Rb₂YbBr₄ [I4/mmm]
functional: r2SCAN+rVV10
average Rb Bader charge: 0.87 e
average Yb Bader charge: 1.52 e
average Br Bader charge: -0.82 e

Ca2Ag15In2 [R-3m]
functional: DFT (r2SCAN)
average Ca Bader charge: 1.47 e
average Ag Bader charge: -0.22 e
average In Bader charge: 0.20 e

BaLa₄In₅ [P4/mmm]
functional: DFT (r2SCAN)
average Ba Bader charge: 1.10 e
average La Bader charge: 1.20 e
average In Bader charge: -1.18 e

Ag2NpO4 [C2/m]
functional: r2SCAN+U
average Ag Bader charge: 0.68 e
average Np Bader charge: 2.80 e
average O Bader charge: -1.04 e